First-principles data

According to r2SCAN, substitutional Sn on the Hf site (SnHf) in m-HfO2 (remark: this charge state isn't settled) has a nearest-neighbour Sn–O distance, charge state +2 of 2.03 Å, an off-centre displacement of the Sn atom at charge +2 of 0.22 Å, a nearest-neighbour Sn–O distance, charge state +1 of 2.04 Å and an off-centre displacement of the Sn atom at charge +1 of 0.12 Å.

According to DD-RSH-CAM, Sn on In's site in ZnInGaO4 (R3m) has a nearest-neighbour Sn–O distance, charge state +1 of 2.07 Å and an off-centre displacement of the Sn atom at charge +1 of 0.01 Å.